Crystal, Symmetry, Case, Functional, Result
MgCdZn2O4, Pm, "+1.6% biaxial strain in the (001) plane, other dimensions held", SevenNet-l3i5 (machine-learned potential), ΔE vs. the undeformed cell 5.073 meV per atom; mean biaxial stress (tension positive) 3.693 GPa
macedonite (PbTiO3), -, (100)-plane biaxial strain: +2.4%, GGA-PBEsol, ΔE vs. the undeformed cell 5.885 meV per atom; mean biaxial stress (tension positive) 3.223 GPa
alpha-quartz SiO2, P3121, "biaxially strained by -3% in the (0001) plane, cell otherwise fixed", Tersoff (force field), ΔE vs. the undeformed cell 13.10 meV per atom; mean biaxial stress (tension positive) -5.393 GPa
FeNiB2, Pmn21, (001)-plane biaxial strain: +2.4%, PET-MAD-S 1.6 (machine-learned potential), ΔE vs. the undeformed cell 12.55 meV per atom; mean biaxial stress (tension positive) 10.59 GPa
W4Se5Te3, P3m1, -1.5% uniaxial strain along [1-100], SevenNet-0+D3(BJ) (machine-learned potential), ΔE vs. the undeformed cell 1.180 meV per atom; uniaxial stress σ (positive in tension) -1.155 GPa
LiAg3O2, Ibam, +1.12% shear strain between [010] and [001], PET-OMAD-S+D3(BJ) (machine-learned potential), ΔE vs. the undeformed cell 0.146 meV per atom; shearing stress 0.317 GPa
PtNi3GeSi3, Pm, under +4.5% shear between [010] and [100], PET-OMat-S (machine-learned potential), ΔE vs. the undeformed cell 7.590 meV per atom; shearing stress 4.067 GPa
Ba2SrCaTi4O12, I4/mmm, +1% biaxial strain in the (110) plane, PET-OMat-S (machine-learned potential), ΔE vs. the undeformed cell 2.275 meV per atom; mean biaxial stress (tension positive) 2.872 GPa
BaPbHfZrO6, Pmmm, +3% biaxial strain in the (001) plane, PET-OMat-S (machine-learned potential), ΔE vs. the undeformed cell 22.86 meV per atom; mean biaxial stress (tension positive) 7.883 GPa
AlBP2, P3m1, (0001)-plane biaxial strain: -1%, GGA-PBEsol, ΔE vs. the undeformed cell 2.415 meV per atom; mean biaxial stress (tension positive) -2.443 GPa
HgCd2Zn2S5, R3m, (0001)-plane biaxial strain: +1%, CHGNet 0.3.0 (machine-learned potential), ΔE vs. the undeformed cell 0.768 meV per atom; mean biaxial stress (tension positive) 0.474 GPa
Fe3RhCo2, Pmma, +0.8% uniaxial strain along [001], MACE-MPA-0 (machine-learned potential), ΔE vs. the undeformed cell 0.350 meV per atom; uniaxial stress σ (positive in tension) 1.115 GPa